Computed values

Task: estimate the Stillinger-Weber (force field) result for an atomically thin sheet of WMoSe3Te (+1.5% uniaxial strain in its plane, at right angles to a shortest lattice vector, other dimensions held).
Answer: strain energy E_s 2.464 meV per atom and uniaxial stress (tension positive) 1.598 N/m

Task: estimate the GFN1-xTB (tight binding) result for tetragonal Ga2AlP3 (I-4m2) (-2.4% biaxial strain in the (001) plane).
Answer: strain energy E_s 8.868 meV per atom and avg. in-plane stress (+ = tension) -2.764 GPa

Q: What does spline MEAM (force field) give for silicon-XII (-2% biaxial strain in the (0001) plane) (remark: doubtful: this method may have relaxed the cell to another structure than the given one)?
A: The strain energy E_s is 16.46 meV per atom and the avg. in-plane stress (+ = tension) is -7.533 GPa.

Task: estimate the PBEsol result for HfZr2N3 (I4/mmm) (+2% biaxial strain in the (100) plane).
Answer: strain energy E_s 14.75 meV per atom and avg. in-plane stress (+ = tension) 10.01 GPa

Q: What does EAM (force field) give for W3Mo2 (C2/m) (+1.6% biaxial strain in the (001) plane, other dimensions held)?
A: The strain energy E_s is 16.52 meV per atom and the avg. in-plane stress (+ = tension) is 10.10 GPa.

Task: estimate the PBE result for baddeleyite-type NbNO (P2_1/c) (+3% uniaxial strain along [001]).
Answer: strain energy E_s 10.44 meV per atom and axial stress under uniaxial loading (tensile positive) 10.43 GPa

Q: What does PBEsol give for W5Ge4Si6 (Cm) (+2% biaxial strain in the (001) plane, other dimensions held) (remark: doubtful)?
A: The strain energy E_s is 17.95 meV per atom.

Q: What does rigid-ion Morse (force field) give for trigonal MgZn2O3 (P3m1) (-3% biaxial strain in the (10-10) plane)?
A: The strain energy E_s is 8.814 meV per atom and the avg. in-plane stress (+ = tension) is -3.866 GPa.

Q: What does PET-OMat-S (machine-learned potential) give for orthorhombic FeCoTe2 (Imm2) (+2.4% biaxial strain in the (001) plane)?
A: The strain energy E_s is 7.510 meV per atom and the avg. in-plane stress (+ = tension) is 2.683 GPa.

Task: estimate the MACE-MPA-0 (machine-learned potential) result for orthorhombic FeSb2 (iron diantimonide) (Pnnm) (-0.75% biaxial strain in the (010) plane).
Answer: strain energy E_s 1.432 meV per atom and avg. in-plane stress (+ = tension) -1.532 GPa

Task: estimate the SevenNet-0 (machine-learned potential) result for cubic Cs2GeI6 (Fm-3m) (-3.6% uniaxial strain along [110]).
Answer: strain energy E_s 1.578 meV per atom and axial stress under uniaxial loading (tensile positive) -0.337 GPa

Q: What does PET-OMat-S (machine-learned potential) give for monoclinic Ge2Sb2Te5 (GST) (Cm) (-2.4% uniaxial strain along [001])?
A: The strain energy E_s is 3.353 meV per atom and the axial stress under uniaxial loading (tensile positive) is -1.395 GPa.

Task: estimate the GFN1-xTB (tight binding) result for monoclinic CoNi3GeSi3 (Pm) (+4.5% shear strain between [100] and [010]) (remark: doubtful: it relaxed to a cell whose proportions differ from the given one's by over 8%).
Answer: strain energy E_s 4.770 meV per atom and shear stress 2.551 GPa

Q: What does PET-OMAD-S (machine-learned potential) give for tetragonal In2GaAs3 (I-4m2) (-3% biaxial strain in the (001) plane)?
A: The strain energy E_s is 12.14 meV per atom and the avg. in-plane stress (+ = tension) is -2.484 GPa.

Q: What does PET-OMat-S (machine-learned potential) give for rhombohedral CoBi2GeO6 (R3) (-2.25% biaxial strain in the (0001) plane)?
A: The strain energy E_s is 11.69 meV per atom and the avg. in-plane stress (+ = tension) is -6.646 GPa.

Q: What does PBEsol+D3 give for 2H-tin disulfide (+2% uniaxial strain along [1-100])?
A: The strain energy E_s is 3.132 meV per atom and the axial stress under uniaxial loading (tensile positive) is 2.301 GPa.